{"formula": "Sr2As", "sg": "I4/mmm", "xc": "r2SCAN", "transmittance of daylight through a film 200 nm thick [%]": 5}